DFT results

Within PBEsol, Al2PSb [Pmn2_1] is found to have a transverse wave speed cT in a polycrystalline solid of 3.104 km/s and a θD from the mean sound velocity of 354.9 K. Within MACE-MPA-0 (machine-learned potential), Ni7PdCu4Sn4 [Pmmm] is found to have a transverse wave speed cT in a polycrystalline solid of 2.486 km/s and a θD from the mean sound velocity of 346.7 K. Lu5ScAl2N [I4mm] was studied in r2SCAN, where its transverse wave speed cT in a polycrystalline solid equals 2.473 km/s and its θD from the mean sound velocity equals 292.3 K. Y6Ag4AlGa [C2/m] was studied in PET-OMAD-S (machine-learned potential), where its transverse wave speed cT in a polycrystalline solid equals 2.077 km/s and its θD from the mean sound velocity equals 244.0 K. Zn3TeS2 [Cmc2_1] was studied in PET-OMAD-S (machine-learned potential), where its transverse wave speed cT in a polycrystalline solid equals 2.472 km/s and its θD from the mean sound velocity equals 294.2 K. Within SevenNet-0 (machine-learned potential), Cr3WB4 [Pc] is found to have a transverse wave speed cT in a polycrystalline solid of 3.115 km/s and a θD from the mean sound velocity of 502.5 K. Al2TeSSe [Cc] was studied in PET-MAD-S 1.6 (machine-learned potential), where its transverse wave speed cT in a polycrystalline solid equals 2.205 km/s and its θD from the mean sound velocity equals 237.5 K. Within r2SCAN, Fe4Pt3Ni [P4/mmm] is found to have a transverse wave speed cT in a polycrystalline solid of 2.484 km/s and a θD from the mean sound velocity of 349.7 K.